Q: What does DFT (PBEsol) give for the band of the bend of OH bonded to Si (mixed with the Si-O stretch of OH bonded to Si; motion of the slab's own bonds; 3 modes per cell) at the reacting site after the step O-H* + HfI4 → O-HfI3* + HI on alpha-cristobalite SiO2 (101) surface carrying 4.9 × 10¹⁴ single silanols/cm² (cell area 1.6 nm²) (remark: such values missed their lab check in r2SCAN+rVV10; the product may have lower forms; less sure, as it couples to atoms that were held)?
A: The harmonic freq. (intensity-weighted avg.) is 864 1/cm.

Task: estimate the HSE06 hybrid DFT result for nitrogen interstitial near the heterointerface of an amorphous Al2O3 film on amorphous InGa3Zn2O8 (0.7 Å into the amorphous InGa3Zn2O8 from interface 2, bonded to 1 In + 2 O at charge +3, bonded to 1 Ga + 1 O + 2 Zn at charge -1) (remark: one site in one model; this method missed its lab check).
Answer: isotropic 14N hyperfine splitting constant of the atom bearing the most spin density, in the +2 charge state 11.8 MHz